DFT results

crystal  symmetry  system  method  remark  result
monoclinic (P21/c) HfO2 with Cr on 18.8% of the cation sites and compensating vacancies on 4.69% of the O sites  -  stress-free, one quasi-random Hf26Cr6O61 cell  r2SCAN meta-GGA  not checked against measurements  ⟨ε∞⟩ 4.66
bare ruthenium(0001)  -  reaction Hacac → C5H7O2* + H* (by C-H scission; Hacac = acetylacetone (enol)), at a gas pressure of 10 Pa, in a 1.01 nm² simulation cell  transition-state theory on r²SCAN+rVV10  this method missed its lab check on sticking probabilities  lg(k_rev/s⁻¹), T = 250 °C 4.9; log10 of the fraction of impinging molecules that react at 250 °C 0.0
monoclinic zirconium dioxide  P2_1/c, monoclinic  zirconium-site germanium (Ge_Zr), spin magnetic moments of 1 and 0 μB in charge states -1 and -2, respectively  DD-r²SCAN  one charge is never the lowest (negative U)  trap level Et − Ev (1-/2-) 4.00 eV; trap depth Ec − Et (1-/2-) 2.01 eV
the aqueous cleavage of the Si-N bond of Si(NH2)2(OH)-NHSiH3 (a cluster model of silicon nitride) by HF  -  3 further explicit waters, etchant at 1 mol/L, associative path  DLPNO-CCSD(T)/CBS//B3LYP-D4 plus ωB97M-V/SMD solvation  this method missed its lab check; the change with temperature is unreliable; probably overstates the barrier, as another protonated group would leave first; ωB97M-V's Si-N barriers are far below those from measured etch rates  decadic logarithm of the Eyring–Polanyi rate per bond in s⁻¹ at 80 °C with etchant at 1 mol dm⁻³ 4.2
a-Al2O3 with an OH site density of 7.2 sites/nm²  -  dicarbonyl(methylcyclopentadienyl)(nitrosyl)molybdenum adsorbed on a full inhibitor layer of aniline (bound by aniline + OH* → C6H6N* + H2O; 4.5 per nm²), 1.11 nm² supercell  transition-state theory on HSE06-D3(BJ)//r²SCAN+rVV10  not checked against measurements; one patch of a glass that a learned potential made; the slab has a lower form; with estimated vibrations  log10 of the first-order rate constant for molecular desorption in s⁻¹ at 150 °C 11.6; log10 of the first-order rate constant for molecular desorption in s⁻¹ at 250 °C 12.8
AlN  F-43m  extrinsic stacking fault on (111)  LDA on r²SCAN geometries  -  electron potential energy discontinuity at the fault, positive if higher on the cation-face side 0.485 eV
monoclinic gallium(III) oxide  -  interstitial nitrogen (N_i), total spin moment of 0 μB in the +3 charge state and 1 μB in the +2 charge state, with a metastable structure in the +3 charge state  r2SCAN meta-GGA  the same atoms are lower as another defect  ΔQ (+3/+2) 2.97 amu^½ Å; maximum atomic displacement between charge states +3 and +2 0.20 Å
single carbon atom on the (111) face of iridium  -  -  transition-state theory on PBEsol with r²SCAN+rVV10's prefactor  the same calculation in r2SCAN+rVV10 missed its lab check on barriers  hopping rate per path in the easiest direction at 25 °C 0.54 s⁻¹; hopping rate per path in the easiest direction at 100 °C 260 s⁻¹; hopping rate per path in the easiest direction at 250 °C 290000 s⁻¹; hopping rate per path in the easiest direction at 400 °C 1.5e+07 s⁻¹
tantalum impurity at the CSL Σ3 (112)[1-10] symmetric tilt boundary in face-centred cubic copper  -  most open Cu substitutional site, solute coverage 1/0.63 nm⁻²  r2SCAN meta-GGA  this method missed its lab check  segregation energy relative to a substitutional site in bulk Cu (negative = favorable segregation) -0.29 eV
Zr(NEtMe)4 adsorbed on α-cristobalite SiO2(101) with 4.9 single silanols per nm²  -  coverage 0.61 per nm², reacted: ZrC12H34N4 (with H2 from the surface, on O)  r²SCAN+rVV10  this method missed its lab check; other products may be lower  ΔE_ads, reactive, from the gas phase (exothermic < 0) -2.93 eV
clean p(2×2)-reconstructed Si(100) surface with buckled dimers  -  etch step SF6(g) → 3 F (each on 1 Si) + SF3 (on 1 Si) (SF6 breaking its S-F bond), 1.18 nm² surface cell  r²SCAN+rVV10  not checked against measurements  forward activation barrier starting from the adsorbed reactant 0.42 eV; transition state energy with respect to the separated reactants 0.16 eV; transition-state energy relative to the final state, ETS − EFS 8.53 eV; largest cumulative energy rise between any state and a later one on the reaction pathway 0.42 eV
octafluorocyclobutane adsorbed on W(110), with half a layer of O in threefold hollows (2×1)  -  molecular adsorbate, areal density 0.88 nm⁻²  r²SCAN+rVV10  not checked against measurements  adsorption energy E_ads (negative = exothermic) -0.48 eV
low-density non-crystalline InGaZnO4 (mass density 4.75 g/cm³)  -  O atom (bonded to 3 In; 3.41 Å from the defect) at an O vacancy holding one H (charge -1; as H on metal; the missing O was bonded to 2 In and 1 Ga; nearest metals Ga at 1.9 Å, In at 2.0 Å, In at 2.2 Å, Zn at 3.3 Å and Zn at 3.4 Å)  r2SCAN meta-GGA  not checked against measurements; a learned potential made the glass; the structure isn't a minimum in HSE06; metals trap two of the electrons, and in HSE06 such forms are almost never as stable as charge +1; without the cell's charged background, about 0.2 eV higher per unit of positive charge; with the core hole its sign may differ  O 1s binding energy shift without final-state effects, relative to the O average in the defect-free film 0.41 eV; O 1s BE shift (initial state only, same atom, defective minus pristine) -0.13 eV
aqueous cleavage of the Ge-O bond of Ge(OH)3-OH by H2O2 (keeping its O-O bond)  -  3 additional explicit H₂O, etchant at 1 mol L⁻¹, associative reaction path  ωB97M-V/SMD//B3LYP-D4  this method missed its lab check  gas-phase electronic contribution to the activation free energy at 25 °C -18.4 kJ mol⁻¹; continuum solvation correction ΔΔG_solv to the free-energy barrier at 25 °C 30.7 kJ mol⁻¹; ZPE part of the Gibbs barrier (25 °C) -1.1 kJ mol⁻¹; thermal enthalpy correction to ΔG‡ (excluding ZPE) at 25 °C -3.9 kJ mol⁻¹; ΔG‡ − ΔH‡ at 25 °C (entropic term, −TΔS‡) 59.4 kJ mol⁻¹
clean Si-Co-Si trilayer-terminated CoSi2(111)  -  surface Co atom (bonded to 7 Si, and to Mo of the adsorbate; 0.5 Å below the adsorbate-free surface's top heavy atom) beside intact adsorbed MoO2Cl2, at a coverage of 0.91/nm²  RPBE ΔSCF on r²SCAN+rVV10 geometries  its lab check passed, but had no case like this; partly dissociated, with a bond stretched by over 18%  Co 2p3/2 relative binding energy (substrate line set to zero) -0.12 eV
elementary step *MoOI → *MoO + *I on tetragonal-phase MoSi2(110) with mixed Mo/Si termination  -  -  rev-vdW-DF2  this method missed its lab check; the saddle has no imaginary mode on a rigid slab  forward activation barrier from the adsorbed reactant 1.46 eV
transition state 1 of the Si(NHSiH3)(OH)2-NHSiH3 + HF2⁻ reaction in water (Si-N cleavage, silicon nitride cluster model)  -  3 further explicit waters, etchant at 1 mol/L, associative path; at this point: Si-F forms  B3LYP-D4/C-PCM  -  Si-N bond distance (bond to the leaving group) 1.832 Å; imaginary frequency magnitude 92 cm⁻¹; interatomic distance r(Si-F) for the developing bond 2.431 Å; angle between the forming bond and the leaving-group bond 76 °
amorphous Si3N4 with 4.3 NH2 and 4.3 NH per nm²  -  reaction N-H* + RuCp2 → N-Ru(C5H5)* + CpH (RuCp2 = bis(cyclopentadienyl)ruthenium), 1.16 nm² cell  r²SCAN+rVV10  one patch of a glass that a learned potential made; the slab has a lower form  zero-point correction to the TS energy referenced to the separated reactants -0.10 eV
LaAu  Pnma, orthorhombic  r²SCAN geometry, b < c < a setting  LAK  -  ⟨vF⟩ 3.80 ×10⁵ m/s
gaseous SiH2I  -  name: iodosilyl radical  PBE0-D3(BJ)//ωB97X-D3(BJ)  -  first adiabatic ionization energy 7.73 eV
an isolated pair of neutral Sc and Y atoms  -  lowest electronic state found, spin-unrestricted  scalar-relativistic r²SCAN  -  expectation value of the S² operator with the atoms 0.6 Å apart 2.01; expectation value of the S² operator with the atoms 0.7 Å apart 0.00; expectation value of the S² operator with the atoms 0.8 Å apart 2.01; expectation value of the S² operator with the atoms 0.9 Å apart 2.01; expectation value of the S² operator with the atoms 1 Å apart 6.01; expectation value of the S² operator with the atoms 1.1 Å apart 6.01
rutile TiO2 with 1 Ce for Ti in 8 formula units  -  stress-free, space group Cm, the ideal rutile cell's axes a ≤ b  PBEsol on r²SCAN+rVV10 geometries  not checked against measurements; its symmetry isn't settled  mean Born dynamical charge of titanium in the a direction 5.69 e; mean Born effective charge Z*bb of Ti 5.69 e; Born effective charge along c averaged over all Ti ions 7.22 e; mean Born dynamical charge of cerium in the a direction 5.67 e; mean Born effective charge Z*bb of Ce 5.67 e; Born effective charge along c averaged over all Ce ions 6.68 e
bare molybdenum(110)  -  reaction SiH3(NiPr2) → SiH3* + NiPr2* (SiH3(NiPr2) = (diisopropylamino)silane) at a full inhibitor layer of aniline (bound by aniline → C6H6N* + ½ H2; 2.6 per nm²), at a gas pressure of 10 Pa, in a 1.54 nm² simulation cell  transition-state theory on r²SCAN+rVV10  not checked against measurements; from a constrained structure, not a true saddle; the final products' energy is unknown; the inhibitors move aside, over an unknown barrier; with estimated vibrations  log10(net TOF / s⁻¹) at 150 °C, without competing reactions -50.5; log10(net TOF / s⁻¹) at 250 °C, without competing reactions -41.2; log10(net TOF / s⁻¹) at 350 °C, without competing reactions -34.8
the gas-phase dissociative electron attachment e⁻ + SnO(OH) → Sn(OH)⁻ + O  -  -  B2GP-PLYP-D3(BJ)//ωB97X-D3(BJ)  not checked against measurements  0 K thermochemical limit for the reaction 2.66 eV